Simulation summary

crystal  symmetry  theory  result
Ba3Sr3Zn2In  P-62m  r²SCAN  net magnetic moment 0.08 μB per atom
ZrMn2Ge2  I4/mmm  r²SCAN  mean interband ε2 from 800 to 2500 nm 30
Ba2Sr3Ge4  P21/c  r²SCAN  plasma frequency 0.92 eV; rms Fermi velocity 1.39 ×10⁵ m/s; resistivity times mean free path 88.1 ×10⁻¹⁶ Ω m²; lowest plasma frequency 0.72 eV; highest plasma frequency 1.14 eV; resistivity times mean free path along best axis 60.4 ×10⁻¹⁶ Ω m²
Ca2NiPt3Sb4  P-4m2  r²SCAN  volume 22.1 Å³ per atom
ZnGa12Al6  R-3  r²SCAN  quadrupole coupling size (Al) 3.26 MHz; highest NQR line (Al) 0.882 MHz
SrCa3S4  Cmmm  HSE  theoretical least direct gap 3.40 eV; theoretical band gap with spin-orbit coupling 3.37 eV
MgZn2F6  P-31m  r²SCAN  nearest neighbours (Mg–F) 2.02 Å; nearest neighbours (Zn–F) 2.03 Å
Na2TlBO3  Pmmn  r²SCAN  energy above hull 15 meV/atom; cohesive energy 4.61 eV/atom; density 5.42 g/cm³; formation energy with spin-orbit coupling -1.884 eV/atom